{"compound": "Na₂Dy₈Ge₆O₂₄(O₂)", "space_group": "P3̄", "method": "HSE06", "remark": "4f levels left out", "theoretical band gap [eV]": 5.12}
{"compound": "Mo₂InB₂", "space_group": "I4̄m2", "method": "r2SCAN", "theoretical band gap [eV]": 0.00}
{"compound": "Fe₂Cr₃O₁₂", "space_group": "C2/c", "method": "r²SCAN+U+rVV10", "density [g/cm³]": 3.05, "energy above competing phases [meV/atom]": 99}
{"compound": "TiIr4Zn3", "space_group": "Im-3m", "system": "(110) surface", "method": "r2SCAN", "surface energy [J/m²]": 2.22}
{"compound": "Fe₃Co₁₄Ni₆B₆", "space_group": "R3̄m", "method": "r2SCAN", "volume [Å³ per atom]": 9.7}
{"compound": "ScZr₃C₃O", "space_group": "Amm2", "method": "r2SCAN", "bulk modulus [GPa]": 214}
{"compound": "Mo₃N₂", "space_group": "P6₃/mmc", "method": "r2SCAN", "bulk modulus [GPa]": 346}
{"compound": "VS", "space_group": "P2/c", "method": "r²SCAN+rVV10", "formation energy [eV per atom]": -1.28, "measured": "VS (phase not stated): formation enthalpy -0.976 eV/atom (298 K)"}